H_i in a-InGaZnO4, 168-atom supercell, sample 7; HISS + transition-state theory with r2SCAN prefactors (remark: a learned potential made the glass; the activation energy is too high, to judge by measurements); defect diffusivity at 100 °C in charge state +1, as log10(D in cm²/s): -16.7; defect diffusivity at 200 °C in charge state +1, as log10(D in cm²/s): -13.6; defect diffusivity at 300 °C in charge state +1, as log10(D in cm²/s): -11.7; defect diffusivity at 400 °C in charge state +1, as log10(D in cm²/s): -10.3